formula, symmetry, system, theory, remark, result
"W (110), bare", -, "reaction Hf(NMe2)4 → C8H23HfN4* + H* (by C-H scission; Hf(NMe2)4 = tetrakis(dimethylamido)hafnium) at a full inhibitor layer of acetylacetone (enol) (bound by Hacac → C5H7O2* + ½ H2; 2.7 per nm²), 1.48 nm² cell, gas at 10 Pa", transition-state theory on rev-vdW-DF2//r2SCAN+rVV10, not checked against measurements; an unconfirmed saddle; with estimated vibrations, Arrhenius activation energy referenced to the adsorbed state at 250 °C 1.63 eV; log10[k(250 °C)/s⁻¹] for the adsorbed precursor state reacting -7.2; log10 of the probability of reaction per gas-surface collision at 250 °C -21.2
Ga-substituted m-phase ZrO2 (P21/c) with a Ga cation fraction of 6.25% and a compensating O-vacancy fraction of 1.56%, -, "clamped to the polar phase's (001) plane at +2% biaxial strain, in its own lowest orientation, one quasi-random Zr30Ga2O63 cell", r2SCAN+rVV10, not checked against measurements, "average clamped static dielectric constant 19.4; ε_zz(0) at fixed strain, z along the film normal, long and twofold axes perpendicular to z 21.8; mean high-frequency relative permittivity 4.79; minimum principal static dielectric constant (clamped, constant strain) 16.5; intermediate principal static dielectric constant at constant strain 19.8; largest principal static ε_r at constant strain 22.0"
dissociation of adsorbed HCOOH into adsorbed CHOH and O on Cl-precovered Mo(110) (5.3 Cl atoms per nm²), -, 1.12 nm² cell, RPBE//rev-vdW-DF2, "the layer rearranges into a higher form than its reference, and a lower one may exist; the barrier may be too high, as the path starts above the reactants' lowest state", transition-state energy relative to the adsorbed reactant 0.21 eV
conversion of adsorbed Mo(NH)Cl3 to adsorbed Mo(HCl)NCl2 on Mo/N-terminated β-Mo2N(001), -, -, optB88-vdW//rev-vdW-DF2, this method puts whole depositions too far uphill; the program warned about an electronic state; a bond is so stretched that an adsorbate may be little more than its pieces, "reaction energy E_rxn, non-interacting separate adsorbates 2.07 eV"
NHNH adsorbed on O-precovered Ru(0001) with 11.8 O atoms per nm², -, 1.02 nm² cell, rev-vdW-DF2, this method missed its lab check on clean surfaces, adsorbate binding energy (negative = attractive) -1.43 eV; ΔΔE_ads vs. clean surface (positive = weaker binding) 1.19 eV
hydroxyl-terminated α-Al2O3(0001) (15.3 μ-OH/nm²), -, "band of the Al-O stretch of OH bonded to two Al and Hf (mixed with the motion of the slab's own bonds; bend of OH bonded to two Al; the lower in wavenumber of 2 such; one mode per cell) at the reacting site after the step O-H* + O-HfCl3* → (O)2HfCl2* + HCl (earlier: HfCl4 binds at O-H and loses Cl as HCl), 1.4 nm² cell", r2SCAN+rVV10, "not checked against measurements; the product may have lower forms; less sure, as it couples to atoms that were held", out-of-plane IR intensity per cell 28 km/mol
interstitial hydrogen near the interface between HfO2 and Si(001), -, "2.2 Å into the amorphous HfO2 from interface 1, the upper (001) face of Si against HfO2, bonded to 1 O at charge +1, bonded to 1 Hf + 1 Si at charge -1", r2SCAN, one site in one model; one charge is only metastable; its depth differs with its charge; the same calculation in HSE06 missed its lab check, defect level (+1/-1) above E_V of silicon 1.04 eV
gas-phase reaction HfCp2(OEt)2 → HfCp2(OEt) + OEt, -, -, PBE0-D3(BJ), not checked against measurements, "enthalpy of bond dissociation at 298 K 396.4 kJ mol⁻¹; reaction entropy change at 298 K, 1 bar 216 J/(mol K)"
"La/Ti co-doped ZrO2 (12.5/6.25 cat.%, antipolar o-phase, Pbca) with 3.12% of its O sites vacant for charge balance", -, "stress-free, one quasi-random Zr26La4Ti2O62 cell", r2SCAN+rVV10, not checked against measurements; the polar phase is strongly distorted, ΔE vs. Pca2_1 -16.3 meV per formula unit
amorphous phase of Al60Ti40, -, without spin, RPBE on rescaled r2SCAN cells, not checked against measurements; a learned potential made the glass, mass density 3.44 g cm⁻³
polycrystalline C54 TiSi2 interconnect line with a 1 nm nonconducting liner, -, "trench twice as deep as wide, 295 K, diffuse walls, grains as long as the conductor is wide", LAK + a Boltzmann-Landauer line model, not checked against measurements; some of the line model's inputs missed their lab checks, unit-length resistance of the line at a trench width of 8 nm 6470 Ω/μm; unit-length resistance of the line at a trench width of 10 nm 3060 Ω/μm; unit-length resistance of the line at a trench width of 15 nm 864 Ω/μm; unit-length resistance of the line at a trench width of 20 nm 376 Ω/μm; unit-length resistance of the line at a trench width of 50 nm 34.2 Ω/μm; unit-length resistance of the line at a trench width of 12 nm 1710 Ω/μm
InGaZnO4, "P2/m, no. 10", "P replacing O, with its cations ordered, on the O site with 3 In + 1 Zn neighbours at a mean 2.12 Å, net spin 0 μB at charge +7 and 1 μB at charge +6, in a metastable form at charge +6", DD-r2SCAN, it has rearranged away from the named sites; one charge is never the lowest (negative U); an unsure charge correction, ΔQ (+7/+6) 5.34 amu^½ Å; maximum displacement of any atom between the q = +7 and q = +6 geometries 0.42 Å
wurtzite ZnO doped with 25% Ca on the cation sites, -, "(0001) film at -1% biaxial strain, one quasi-random Zn36Ca12O48 cell", HSE06 on r2SCAN+rVV10 geometries, this method missed its lab check, computed energy gap (counting any defect levels) 3.2 eV
Cl⁺ fragment ion production via e⁻ + MoCl6 → MoCl5 + Cl⁺ + 2e⁻ in the gas phase, -, -, B2GP-PLYP-D3(BJ)//ωB97X-D3(BJ), not checked against measurements, thermodynamic threshold energy at 0 K 14.49 eV
reaction Ti(CH3CH(CH3)O)3(NH)* → Ti(CH3CH(CH3)O)3N* + H* on N/Ti-terminated TiN(100), -, -, r2SCAN+rVV10//rev-vdW-DF2, this method puts whole depositions too far uphill, "reaction energy E_rxn, non-interacting separate adsorbates 0.84 eV"
AlN, -, "As replacing Al, charge -3, spin 1/2, about C1 symmetry, nucleus: N with 4 Al at 1.86 to 1.94 Å, 3.17 Å from the atom with the most spin", HSE06, this charge is never the stable one, isotropic part of the nitrogen-14 hyperfine tensor 19.4 MHz; ¹⁴N anisotropic hyperfine constant b (A∥ = a + 2b) 1.89 MHz; ¹⁴N nuclear quadrupole coupling constant -0.19 MHz; η 0.37; spin-up minus spin-down electron count in the atom's Voronoi cell 0.048 electrons; local s-channel spin population (PAW-sphere projection) 0.006 electrons